one-shot HSE06 on r2SCAN+rVV10 orbitals and geometries run on antipolar Pbca ZrO2 (010) slab in vacuum (4 cation layers), pristine surface, indexed using lattice parameters 10.1, 5.3 and 5.1 Å (remark: not checked against measurements; it may have no barrier to the lower form; only metastable) finished: surface energy (mean of both faces) = 1.51 J/m2, energy relative to the bulk monoclinic (P21/c) phase = 658.1 meV per cation
RPBE on rescaled PBEsol geometries run on nickel (No. 225), (11 -1 1)-oriented surface, miscut from (100), without reconstruction (remark: not checked against measurements) finished: surface energy = 2.02 J/m2
one-shot HSE06 on r2SCAN+rVV10 orbitals and geometries run on unsupported (011) nanosheet comprising 8 cationic layers of m-Hf0.5Zr0.5O2 (P21/c), alternating Hf/Zr layers, coverage of 3 HCl per 38 Å² surface cell on each side (remark: not checked against measurements) finished: surface energy (mean of both faces, relative to the crystal and free HCl at 0 K) = -0.20 J/m2, energy relative to the bulk monoclinic (P21/c) phase and free HCl at 0 K = -58.6 meV per cation, energy change from the bare film (per HCl taken up, negative if favorable) = -1.366 eV
r2SCAN+rVV10 on rescaled PBEsol geometries run on TiN (Fm-3m), (553) surface, unreconstructed, vicinal to Ti-ended (111), lowest-energy edge termination in PBEsol at midway chemical potentials, whose least coordinated atom is Ti with 3 neighbours, with 0.67 more N atoms per period than the crystal and its terraces would have (remark: not checked against measurements; run without spin, though a magnetic state lies lower) finished: surface energy (chemical potentials midway between the pure elements' limits) = 3.92 J/m2
LDA on r2SCAN+rVV10 geometries run on free-standing α-PbO2-type (Pbcn) SnO2(110) slab with 2 cation layers, pristine surface, indexed using lattice parameters 4.7, 5.7 and 5.2 Å (remark: not checked against measurements) finished: surface energy (mean of both faces) = 1.45 J/m2, energy relative to the bulk rutile (P42/mnm) phase = 914.8 meV per cation, energy of the crystal that it was cut from relative to the bulk rutile (P42/mnm) phase = 36.8 meV per cation, magnitude of the difference between its faces' vacuum levels = 0.00 eV
PBEsol on r2SCAN+rVV10 geometries run on freestanding (010)-oriented HfO2 thin film 6 cation layers thick, cut from the ferroelectric orthorhombic Pca2_1 phase, polar c axis, 1×2 supercell, clean surfaces (remark: not checked against measurements; it may have no barrier to the lower form; only metastable) finished: surface energy (mean of both faces) = 1.92 J/m2, energy relative to the bulk monoclinic (P21/c) phase = 584.4 meV per cation, magnitude of the difference between its faces' vacuum levels = 0.00 eV